First-principles data

clean Cu(111) vs. amorphous SiO2 with 4.1 OH/nm², initial uptake of tetraisopropoxohafnium after the inhibitor aniline (100 Pa; a full layer wherever it stays), 10 Pa precursor partial pressure by transition-state theory on optB88-vdW//r2SCAN+rVV10 (no better than guessing on published processes) (remark: r2SCAN+rVV10 missed its lab check on sticking probabilities; first steps on ideal surfaces, not a film's selectivity; one patch of a glass that a learned potential made; the limits are for a further step that takes 1 s or no time; the slab has a lower form; this approach missed its lab check on selectivity; uptake on Cu(111) is rough) -> lower limit of log10 of the uptake rate on Cu(111) over that on SiO2 (250 °C) -1.0, lower limit of log10 of the uptake rate on Cu(111) over that on SiO2 (350 °C) -2.1, upper limit of log10 of the uptake rate on Cu(111) over that on SiO2 (250 °C) 0.0, upper limit of log10 of the uptake rate on Cu(111) over that on SiO2 (350 °C) -0.1